Calculated properties

crystal  symmetry  system  functional  average volume per atom [Å³/atom]
ordered In₀.₇₅Al₀.₂₅P  #166  ε_[0001] = +1.5%, uniaxial  DFT (r2SCAN)  19.7
Cu₂HgGeSe₃Te  #38  -  PET-MAD-S 1.6 (machine-learned potential)  24.6